First-principles data

Ba₂LiAgP₂ (C2/m) was studied in r²SCAN+rVV10 (remark: doubtful), where its CBM effective mass equals 0.40 m₀.
Sb₄Se₄ICl₃ (Cm) was studied in HSE06+D3(BJ), where its CBM effective mass equals 0.27 m₀.
MgAuO₂ (C2/m) was studied in r²SCAN, where its CBM effective mass equals 0.26 m₀.
Within r²SCAN, rock-salt CsF (+0.8% uniaxial strain along [001]) is found to have a CBM effective mass of 0.42 m₀.
Within r²SCAN, Cs₂CaMgAs₂ (P4̄m2) is found to have a CBM effective mass of 0.23 m₀.
Within HSE06, Bi₁₂SnO₂₀ (I23) is found to have a CBM effective mass of 0.62 m₀.
Within LAK, ScInAl₂N₄ (C2/m) is found to have a CBM effective mass of 0.63 m₀.
Within r²SCAN, MgCu2GeTe4 (I-42m) (remark: doubtful) is found to have a CBM effective mass of 0.29 m₀.
Within LAK, Ca2SrBr6 (P-62m) is found to have a CBM effective mass of 0.58 m₀.
K₂MgBr₂I₂ (I4/mmm) was studied in r²SCAN, where its CBM effective mass equals 0.42 m₀.
Within r²SCAN, Mg₂Hg₂TeSe₃ (Cm) is found to have a CBM effective mass of 0.12 m₀.
Within WC, Y₂ScGaN₄ (Pmmm) is found to have a CBM effective mass of 0.18 m₀.